Computed values

Calculations on an individual Bi atom on the (100) surface of W with r²SCAN+rVV10 (remark: this method missed its lab check on metal adatoms; the program warned about an electronic state; the slab's magnetism may be an artefact) yield an energy change on adsorbing an isolated atom on the surface (negative if bound) of -4.963 eV. Calculations on an O atom (neighbours Ga at 1.89 Å (which has 4 O), Ga at 1.97 Å (4 O), Zn at 2.10 Å (4 O), In at 2.19 Å (5 O); 2.48 Å from the defect) at an O vacancy holding one H (charge -1; as H on metal; the missing O was bonded to 2 In, 1 Ga and 1 Zn; nearest metals Zn at 2.0 Å, In at 2.2 Å, In at 2.3 Å, Ga at 2.5 Å and Ga at 3.3 Å) in amorphous In-Ga-Zn oxide (In:Ga:Zn = 4:1:1) with r²SCAN ΔSCF (remark: not checked against measurements; a learned potential made the glass; it may ionize in a larger cell; metals trap two of the electrons, and in HSE06 such forms are almost never as stable as charge +1; without the cell's charged background, about 0.2 eV higher per unit of positive charge) yield an O 1s binding energy relative to the average for oxygen in the defect-free film of 1.03 eV. With HSE06, we obtain for the La–Sn complex (La<sub>Hf</sub>–Sn<sub>Hf</sub>) in monoclinic HfO<sub>2</sub> in P2<sub>1</sub>/c, no. 14 (charge 0, spin 1/2, about C1 symmetry, nucleus: Hf with 7 O at 2.02 to 2.30 Å, 2.16 Å from the atom with the most spin) a net unpaired spin inside the atomic Voronoi polyhedron of -0.002 electrons and a d-orbital spin population in the atom's PAW sphere of -0.002 electrons. Calculations on a freestanding (100)-oriented antipolar Pbca Hf<sub>0.5</sub>Zr<sub>0.5</sub>O<sub>2</sub> thin film with a thickness of 6 cation layers (layered order with alternate Hf and Zr planes, 10.0 × 5.2 × 5.1 Å reference cell for indices, +3% biaxial lattice strain, no surface passivation) with PBEsol on r²SCAN+rVV10 geometries (remark: not checked against measurements; it may have no barrier to the lower form; only metastable) yield an E<sub>surf</sub> (mean of both faces, relative to the equally strained crystal) of 1.63 J/m^2, an energy relative to the unstrained bulk monoclinic (P21/c) phase of 598.2 meV per cation and a magnitude of the vacuum potential step across the slab of 0.00 eV. Calculations on Na diffusing by the vacancy mechanism in cubic IrAl in Pm-3m, no. 221 (replacing aluminum, with an aluminum-site vacancy as its partner) with r2SCAN (remark: not checked against measurements; the ideal crystal is unstable in this method; may not be converged with the cell's size) yield a solute–vacancy binding energy (positive = attractive) of -0.34 eV. Calculations on the hydrolytic cleavage of the Si–N bond of Si(NH<sub>2</sub>)<sub>2</sub>-NH in the cyclic silicon nitride cluster Si(NH<sub>2</sub>)<sub>2</sub>NH(SiH<sub>2</sub>NH)<sub>3</sub> by aqueous acid (H<sub>3</sub>O⁺) (1 M etchant plus 3 more explicit water molecules, associative channel, second alternative to the lowest channel identified) with r²SCAN-D4/SMD//B3LYP-D4 (remark: this method missed its lab check; ωB97M-V's Si-N barriers are far below those from measured etch rates) yield a Gibbs energy of activation at 25 °C taken as the largest increase from the reactants or any preceding minimum of 58.9 kJ mol⁻¹. With DD-PBE0 on HSE06 geometries, we obtain for the Ge–Hf complex (Ge<sub>Si</sub>–Hf<sub>Si</sub>) in quartz (SiO<sub>2</sub>) in P3<sub>2</sub>21, no. 154 (charge -1, spin 1/2, about C1 symmetry, nucleus: Ge with 4 O at 1.79 to 1.96 Å, part of the defect and with the most spin) (remark: a lower, rearranged state exists) a germanium-73 quadrupole coupling constant (QCC) of 45.7 MHz and a net unpaired spin inside the atomic Voronoi polyhedron of 0.555 electrons. Calculations on a Zn atom (bonded to 4 O; 3.68 Å from the defect) at interstitial H (charge -1; as a hydroxyl; nearest metals Zn at 2.3 Å, Zn at 2.3 Å, Zn at 2.5 Å, Zn at 2.5 Å and In at 2.6 Å) in a-In-Zn-O (cation ratio In:Zn = 1:5) with LAK on r²SCAN geometries (remark: such values missed their lab check; a learned potential made the glass; it may ionize in a larger cell; metals trap two of the electrons, and in HSE06 such forms are almost never as stable as charge +1) yield a ⁶⁷Zn quadrupolar coupling constant C_Q of 19.0 MHz. Calculations on the band of the O-H stretch of weakly hydrogen-bonded OH bonded to Ga and W (one mode per cell) at the reacting site before the step O-H* + O-WF5* → (O)2WF4* + HF (earlier: WF6 binds at O-H and loses F as HF) on amorphous InGaZnO4 with 6.9 OH per nm² (1.2 nm² cell) with r²SCAN+rVV10 (remark: such values missed their lab check in r2SCAN+rVV10; one small patch, and a learned potential made the glass) yield a harmonic normal-mode frequency of 3648 cm⁻¹ and a harmonic wavenumber with deuterium substituted for hydrogen of 2657 cm⁻¹. With r²SCAN+rVV10//rev-vdW-DF2, we obtain for the step with initial state cyclo[C(CH)CCCCH(O)]* and final state CHC(C)CH(O)CC* on Ir (100) (remark: the same calculation in rev-vdW-DF2 missed its lab check) a forward activation barrier from the adsorbed reactant of 0.81 eV. With PBE0-D3(BJ)/SMD//B3LYP-D4, we obtain for the aqueous cleavage of the Si-C bond of SiH-CH2 at a corner of the cage Si4(CH2)6, whose other corners bear H (a cluster model of SiC) by HF (3 more waters included explicitly, 1 mol dm⁻³ etchant, proceeds directly with no adduct) (remark: this method missed its lab check) a Gibbs energy of activation at 25 °C taken as the largest increase from the reactants or any preceding minimum of 194.1 kJ mol⁻¹ and a base-10 logarithm of the per-bond Eyring rate in s⁻¹ at 25 °C and an etchant concentration of 1 mol L⁻¹ of -21.2. With r²SCAN+rVV10 on rev-vdW-DF2 geometries, we obtain for an ordered monolayer of the carboxylic acid C12H24O3 (R-COOH → RCOO* + H*, R = 11-hydroxyundecyl, H* on a surface anion) on adsorbate-free rutile-type SnO<sub>2</sub>(110) (3.11 molecules/nm², 2 per cell) (remark: this kind of calculation missed its lab check; sensitive to the slab's thickness; such changes were mostly too negative) a WF shift vs. uncoated substrate (flat-band vacuum-level step) of -2.57 eV. With B3LYP-D4/C-PCM, we obtain for the first intermediate in the aqueous cleavage of the Si-N bond of Si(SiH3)2(NH2)-NHSiH3 (a cluster model of silicon-rich nitride) by HF2⁻ (3 further explicit waters, etchant at 1 mol/L, associative path; at this point: adduct) a distance between the central Si and the leaving N of 1.750 angstrom, a new-bond length d(Si–F) of 1.762 angstrom and an entering group–reaction centre–leaving group bond angle of 91 deg. Calculations on an N atom (bonded to 2 C and Si; one of 3 alike) of intact adsorbed SiH(NMe2)3 on adsorbate-free Co(0001) (surface coverage 1.19 nm⁻²) with RPBE ΔSCF on r²SCAN+rVV10 geometries (remark: not checked against measurements; at best metastable, as a reacted form is lower; the hole is probably overscreened in this small cell) yield a ΔBE(N 1s) vs. N bonded to 2 C and Si in SiH(NMe2)3(g) (adsorbate-free surface work function added) of 0.00 eV. With HSE06 (relaxed in HSE06), we obtain for F on O's site in amorphous In-Ga-Zn oxide (In:Ga:Zn = 1:3:2) (at an O site originally bonded to Ga at 1.89 Å, Zn at 1.99 Å, Zn at 1.99 Å, Zn at 2.00 Å) (remark: a learned potential made the glass; not checked against measurements; one site in one model) a Fermi level, counted upwards from the conduction band minimum, at which the ion takes two electrons and parts into a neutral O vacancy and a distant ion (charge +1) of 0.59 eV. Calculations on substitutionally Mo-doped MgZnO<sub>2</sub> (Pmc21), Mo_Mg on 3.12% of the Mg sites, 6.6×10²⁰ cm⁻³ (ordered alloy, periodic array of neutral dopants, at the undoped r2SCAN lattice, site symmetry 1, no spin-orbit coupling) with TASK on r²SCAN geometries (remark: not checked against measurements; another form is close in energy, and other methods may prefer it; dopant states pin the Fermi level, so the carrier count is an estimate) yield a mean energy of the lowest majority-spin Mo d level in the conduction band above the valence band edge of 4.23 eV, a bottom of the lowest Mo d level in the majority-spin channel of the conduction band, relative to the valence band maximum of 4.22 eV, an E<sub>top</sub> − E<sub>VBM</sub> of the lowest majority-spin Mo d resonance in the conduction band of 4.24 eV, a lowest majority-spin Mo d-level occupancy in the CB of 34 % and a share on Mo of the lowest majority-spin Mo d level in the conduction band of 69 %. With HSE06//r²SCAN+rVV10, we obtain for initially bare 4H-SiC(11-20), after adsorbing 3.7 F per nm² (1.07 nm² cell) (remark: r2SCAN+rVV10 missed its lab check on level shifts) a vacuum level offset between the modified and unmodified surfaces (modified minus unmodified), referenced to the bulk-like region of the slab of 0.55 eV. With ωB97M-V/SMD//B3LYP-D4, we obtain for the oxidation of the Ge–Si bond in GeH(SiH<sub>3</sub>)<sub>2</sub>-SiH<sub>3</sub> (a cluster model of SiGe) by aqueous H<sub>2</sub>O<sub>2</sub> in the presence of HF (+3 explicit H2O, [preassociated etchant] = 1 M, stepwise oxidation) (remark: this method missed its lab check; ωB97M-V's barriers for Ge and SiGe are far above those from measured etch rates) a gas-phase ΔE<sub>el</sub> part of the activation Gibbs energy at 25 °C of 114.4 kJ mol⁻¹, a continuum solvation correction ΔΔG_solv to the free-energy barrier at 25 °C of -37.0 kJ mol⁻¹, a ZPE correction to the activation free energy at 25 °C of -3.1 kJ mol⁻¹, a thermal contribution to the activation enthalpy (excluding zero-point energy) at 25 °C of 0.4 kJ mol⁻¹ and a contribution of the entropy of activation to ΔG‡ at 25 °C (−TΔS‡) of 51.7 kJ mol⁻¹. Calculations on O solute at the CSL-matched Cu(111)‖W(110) interface (Γ = 1/1.11 atoms/nm², 10:8 interface supercell, twisted by 5.3°, W lattice strained -0.3% and -2.3%) with RPBE (remark: the same calculation in r2SCAN missed its lab check; an idealized interface, with no sites tried inside the W; the conductor would break within itself first) yield a change in Griffith work of interfacial separation per solute atom (Rice-Wang, negative if embrittling), solute on the tungsten fracture surface of -2.67 eV. Calculations on Co diffusion along the coincidence interface of Cu(111) with N-terminated WC-type TaN(0001) (matched at 4:3 surface cells, rotated by 30°, TaN strained by -0.6% and -0.6%) with PBEsol (remark: the same calculation in r2SCAN missed its lab check; an idealized interface) yield a segregation energy, E<sub>seg</sub>, with respect to the most stable bulk site in Cu (negative for attraction) of -0.48 eV. Calculations on Bi on W's site in amorphous WSi2 (mean over sites) with RPBE on r²SCAN geometries (remark: not checked against measurements; a learned potential made the glass; some hops don't start from their lowest state; some hops differ from the host atom's; other atoms move most in some hops; some hops end in hardly any well; sites were chosen for an easy hop of the host's atom) yield a vacancy-mechanism activation energy referenced to W self-diffusion, ΔE<sub>m</sub> − E<sub>b</sub> with E<sub>b</sub> positive for attraction of -2.51 eV. With RPBE//r²SCAN+rVV10, we obtain for the etch step (*NH)2(*O)Si(OH) + H2O(g) + H2O(g) → (*NH)2Si(OH)2 + *OH + H2O(g) (H2O breaking the Si-O back bond, with a second H2O as the proton's relay) on a-Si<sub>2</sub>N<sub>2</sub>O slab carrying 1.7 NH<sub>2</sub>, 3.4 OH and 3.4 NH per nm² of surface (central Si with r(Si–O) = 1.62, 1.66 Å and r(Si–N) = 1.70, 1.73 Å before reaction, scissile bond 1.66 Å, A<sub>cell</sub> = 1.18 nm²) (remark: not checked against measurements; one patch of a glass that a learned potential made; one site of one small amorphous model; the surface is metastable, as it has a lower form) an energy change on co-adsorbing the two unreacted molecules (negative means bound) of -0.65 eV. With HSE06, we obtain for a Cu-on-Nb substitution in ferroelectric LiNbO<sub>3</sub> (remark: a further charge may be stable; this method missed its lab check) a most positive stable charge state of 3 e and a lowest charge state that is stable of -4 e. With rev-vdW-DF2//r²SCAN+rVV10, we obtain for hydroxylated α-Al2O3(1-102), with 4.1 terminal OH and 4.1 bridging OH per nm², after replacing 5.8 OH per nm² by Br (1.22 nm² cell) (remark: a rebuilt layer, which a real surface needn't reach; the starting surface has a lower form) a vacuum level offset between the modified and unmodified surfaces (modified minus unmodified), referenced to the bulk-like region of the slab of 2.06 eV.